[transition-state theory on r²SCAN+rVV10] clean W(110), reaction Hf(NMe2)4 → C8H23HfN4* + H* (by C-H scission; Hf(NMe2)4 = tetrakis(dimethylamido)hafnium) at a full inhibitor layer of butylphosphonic acid (bound by BuPO3H2 → PC4H10O3* + ½ H2; 5.4 per nm²), less one molecule per cell,, 10 Pa gas pressure, 1.48 nm² cell (remark: not checked against measurements; from a constrained structure, not a true saddle; the reference layer relaxed to a lower form; with estimated vibrations): log10 of the attempt frequency for reaction from the adsorbed state in s⁻¹ at 250 °C = 8.5, base-10 logarithm of the unimolecular rate constant from the adsorbed state in s⁻¹ at 250 °C = -28.8
[rev-vdW-DF2//r²SCAN+rVV10] OH-terminated amorphous Ta2O5 (4.7 OH nm⁻²), inhibitor layer of pyridine (bound by pyridine → pyridine*), 1.27 nm² supercell (remark: r2SCAN+rVV10 missed its lab check on layers' densities and losses; one patch of a glass that a learned potential made; the slab has a lower form): reaction energy per additional molecule on increasing the coverage from 0 to 0.8 nm⁻² = -1.39 eV
[r2SCAN] oxygen vacancy with 2 incorporated hydrogen atoms near the interface of amorphous Al2O3 on amorphous In3GaZn2O8, 0.4 Å into the a-Al2O3 from interface 1 (remark: one site in one model; one charge is only metastable; the passivant doesn't stay bonded at the defect; the same calculation in HSE06 missed its lab check): (+4/+3) charge transition level above the VBM of amorphous In3GaZn2O8 = 3.67 eV, (+4/+2) charge transition level above the VBM of amorphous In3GaZn2O8 = 1.73 eV, (+3/+2) charge transition level above the VBM of amorphous In3GaZn2O8 = -0.20 eV
[HSE06] Sb adatom on freestanding monolayer 1T-SnSe2 (remark: depends on the cell's size; the carrier is lower when delocalised; such values missed their lab check): charge-state transition level (-/0) referenced to the VBM = 1.90 eV, charge-state transition level (-/0) under the CBM = -0.38 eV, ε(0/-1) − E_vac = -4.67 eV
[r²SCAN + spin-orbit coupling + Boltzmann transport with a constant mean free path] HgIn (R-3m), r2SCAN structure (remark: the same calculation in r2SCAN missed its lab check): Hall carrier density at 295 K from the absolute value of the average Hall coefficient = 16.7 ×10²² cm⁻³, Hall mobility per nm of mean free path at 295 K = 0.438 cm²/(V s)
[B2GP-PLYP-D3(BJ)//ωB97X-D3(BJ)] the gas-phase dissociative ionization e⁻ + BBr3(PMe3) → BBr3 + PMe3⁺ + 2 e⁻ (remark: not checked against measurements): thermochemical threshold at 0 K = 9.30 eV
[rev-vdW-DF2] CH3NHCH2* → CH3NHCH* + H* on Ir(111) (remark: this method missed its lab check): activation energy (E_a) relative to the adsorbed reactant state = 0.46 eV
[rev-vdW-DF2] RuCp2 adsorbed on Ru(0001) precovered with 10.1 O per nm², surface cell area 1.59 nm² (remark: includes a transfer of charge that depends on the cell, and is probably overstated): longest ruthenium-carbon bond length in the adsorbate = 2.21 angstrom, longest C-C bond length in the adsorbate = 1.44 angstrom